Calculated properties

Q: What does r2SCAN+rVV10 give for a (001) slab of BaO3Te (#11)?
A: The semilocal IP is 5.23 eV and the CBM depth below vacuum (semi-local functional) is 2.34 eV.

Q: What does HSE06+D3 give for the thallium copper gallium oxide TlCuGa2O4 (#5)?
A: The calculated band gap is 2.97 eV.

Task: estimate the r2SCAN+rVV10 result for BCs3N2 (#139).
Answer: volumetric mass density 4.74 g/cm³, energy relative to the most stable decomposition products 52 meV atom⁻¹ and cohesive energy of the solid 3.57 eV atom⁻¹

Q: What does r2SCAN give for Na2O6TeZr (#14)?
A: The E_f is -2.25 eV atom⁻¹.

Q: What does HSE06 give for the silver platinum oxide Ag2Pt2O3 (#141)?
A: The calculated direct band gap is 1.46 eV.

Task: estimate the r2SCAN result for intermetallic VNiPt7Cu (#6).
Answer: average volume per atom 14.4 Å³/atom

Task: estimate the r2SCAN+rVV10 result for intermetallic La4Pb (#87).
Answer: net magnetization 0.00 μB per atom

Q: What does r2SCAN give for the iron cobalt boride Fe8Co15B6 (#225)?
A: The E_f is -0.10 eV atom⁻¹.

Q: What does r2SCAN give for ZnHTe (P3m1)?
A: The net magnetization is 0.00 μB per atom.

Q: What does VASP (RPBE) give for the Pt overlayer on Rh/Pd(111) (−1.5% applied strain)?
A: The d-band center relative to the Fermi level is -2.24 eV, the lowest energy of exchange with the subsurface layer is 0.19 eV, the deviation of OH above the scaling line is 0.16 eV, the η_ORR is 0.571 V and the overpotential for the hydrogen evolution reaction is 0.11 V.

Task: estimate the r2SCAN result for intermetallic SmPd4In3 (#229).
Answer: average volume per atom 18.8 Å³/atom

Task: estimate the r2SCAN result for the palladium cadmium hydride Pd3CdH2 (#65).
Answer: average volume per atom 11.6 Å³/atom

Task: estimate the HSE (33% exact exchange) defect energies in mass action result for ZnTe:P (N_P = 10^19.8 cm⁻³, T_growth = 1000 °C, anion share = 0.3).
Answer: log₁₀(p/cm⁻³) 19.77 and log10 of the compensating charge density in cm⁻³ 18.38

Task: estimate the PET-OMat, on slabs that it relaxed and DFT didn't result for delafossite AgAlO2 (R-3m).
Answer: average surface energy of the equilibrium crystal shape from slabs relaxed only with a machine-learning potential 0.84 J/m², percentage of total facet area on the dominant form of the equilibrium habit, from slabs relaxed by a machine-learned force field (MLFF) alone 83 %, flatness of the equilibrium crystal shape from slabs relaxed only with a machine-learned interatomic potential 1, elongation ratio of the Wulff construction (ML-potential-relaxed slabs, no DFT relaxation) 1.79 and sphericity of the equilibrium crystal shape (MLIP-only slab relaxation) 0.82

Q: What does PBE give for hexagonal close-packed Os?
A: The calculated band gap is 0.00 eV.
As measured, it has a band gap of 0 eV (a metal, no gap).

Q: What does the study of a defect (r2SCAN+rVV10, against HSE06's band edges) give for H_i in ordered Cs0.25K0.75S (#164)?
A: The E_form (mid-gap Fermi level, growth conditions favoring the defect) is 0.62 eV.